DFT results

ZrCl2Br2 [P2/c] was studied in r2SCAN+D3(BJ), where its mean Zr–neighbor distance (6 nearest neighbors) equals 2.548 Å. Hf3ZrS8 [Cm] was studied in r2SCAN+D3(BJ), where its mean Zr–neighbor distance (6 nearest neighbors) equals 2.558 Å and its mean Hf–neighbor distance (6 nearest neighbors) equals 2.536 Å. Lu2ZrTiO7 [Imma] was studied in r2SCAN meta-GGA, where its mean Zr–neighbor distance (6 nearest neighbors) equals 2.077 Å. Within HSE06 hybrid DFT, Al4ZrSiO10 [Amm2] is found to have a mean Zr–neighbor distance (6 nearest neighbors) of 2.077 Å. Within r2SCAN meta-GGA, Y4Zr2As5P [Cm] is found to have a mean Zr–neighbor distance (6 nearest neighbors) of 2.760 Å. Within r2SCAN meta-GGA, Co2Zr3Ge4 [C2/m] is found to have a mean Zr–neighbor distance (6 nearest neighbors) of 2.819 Å. Within r2SCAN meta-GGA, Hf3ZrNb2V2N8 [P1] is found to have a mean Zr–neighbor distance (6 nearest neighbors) of 2.239 Å. Within r2SCAN meta-GGA, HfZr3Ni4Au2 [Amm2] is found to have a mean Zr–neighbor distance (6 nearest neighbors) of 2.653 Å. HfZrMoSi2 [Cmmm] was studied in r2SCAN meta-GGA, where its mean Zr–neighbor distance (6 nearest neighbors) equals 2.746 Å. Within r2SCAN meta-GGA, Zr2Ti3C4N [Immm] is found to have a mean Zr–neighbor distance (6 nearest neighbors) of 2.258 Å. Within HSE06 hybrid DFT, Mn2Hf2ZrS8 [C2] is found to have a mean Zr–neighbor distance (6 nearest neighbors) of 2.560 Å and a mean Hf–neighbor distance (6 nearest neighbors) of 2.534 Å. ZrSn3O8 [Immm] was studied in HSE06 hybrid DFT, where its mean Zr–neighbor distance (6 nearest neighbors) equals 2.091 Å. Within r2SCAN+D3(BJ), HfZrTiS2Se4 [P-1] is found to have a mean Zr–neighbor distance (6 nearest neighbors) of 2.616 Å. Within r2SCAN meta-GGA, Sc2ZrTi3Nb2C8 [C2/m] is found to have a mean Zr–neighbor distance (6 nearest neighbors) of 2.248 Å and a mean Ti–neighbor distance (6 nearest neighbors) of 2.229 Å. Within r2SCAN meta-GGA, Zr3VMo2Ge4 [Amm2] is found to have a mean Zr–neighbor distance (6 nearest neighbors) of 2.776 Å. Within r2SCAN meta-GGA, ZrTi3Ta2Ge4 [Amm2] is found to have a mean Zr–neighbor distance (6 nearest neighbors) of 2.754 Å.